First-principles data

At the ωB97M-V//ωB97X-D3(BJ) level, the dipolar dissociation (DD) of an isolated SnCl₃(OCH₂CF₃) molecule by electron impact to give SnCl₃⁻ and isomerized OCH₂CF₃⁺ (remark: not checked against measurements) shows a thermodynamic threshold energy at 0 K of 6.84 eV.
According to rev-vdW-DF2, the band of the symmetric N-H stretch of weakly hydrogen-bonded NH2 bonded to Al (3 modes per cell) at the reacting site after the step N-H* + HfCl4 → N-HfCl3* + HCl on AlN(10-10), with one NH2 on each top Al and one H on each top N (0.9 nm² cell) (remark: the product may have lower forms) has an intensity-weighted band center in the harmonic approximation of 3367 cm^-1.
At the r2SCAN+rVV10 level, cation-codoped polar orthorhombic HfO₂ containing La (6.25% of cation sites) and Nb (6.25% of cation sites) ((001) film at +2% biaxial strain, one quasi-random Hf28La2Nb2O64 cell, single domain, axis 1 the long one and 3 along the polarization as counted from fluorite) (remark: not checked against measurements) shows an elastic tensor component C11 of 194 GPa, an elastic tensor component C22 of 354 GPa, an elastic tensor component C33 of 342 GPa, an elastic tensor component C23 of 105 GPa, an elastic tensor component C13 of 51 GPa and an elastic tensor component C12 of 55 GPa.
At the ωB97M-V//r2SCAN+rVV10 level, the reaction Al(CH3)3(g) → Al(CH3)2* + CH3* (dissociative adsorption; Al(CH3)2 goes to the Ga rest atom and CH3 to the Ga adatom) at an adatom and the nearest rest atom (bare Ga and bare Ga) on clean Ga-adatom GaN(0001)-(2×2) surface (1.05 nm² cell) (remark: r2SCAN+rVV10 missed its lab check on barriers; a higher saddle may lie on the way; the saddle covers only a later part of the step) shows an activation energy from the start of the reaction path of 0.01 eV, a transition-state energy relative to the separated reactants of -1.88 eV, a reverse activation barrier Ea(rev) of 0.19 eV and an energetic span δE, max(Ej − Ei) with state j after state i of 0.01 eV.